Computed values

w-aluminum nitride, aluminum-site iridium (Ir_{Al}), charge +1, spin 1/2, about C1 symmetry, nucleus: Al with 4 N at 1.87 to 1.92 Å, 3.17 Å from the atom with the most spin | DD-PBE0 on HSE06 geometries (remark: the isotropic part lacks core polarization) | ²⁷Al isotropic hyperfine coupling constant: 19.5 MHz | b(²⁷Al) = (A∥ − A_iso)/2: 1.27 MHz
α-Al2O3 (R-3c), C on O's site next to Zn on Al's site, charge +2, spin 1/2, about C1 symmetry, nucleus: Al with 5 O at 1.84 to 1.99 Å and 1 C at 2.18 Å, 2.18 Å from the atom with the most spin | r2SCAN on HSE06 geometries (remark: the isotropic part lacks core polarization) | ²⁷Al isotropic hyperfine coupling constant: 13.7 MHz | b(²⁷Al) = (A∥ − A_iso)/2: 5.33 MHz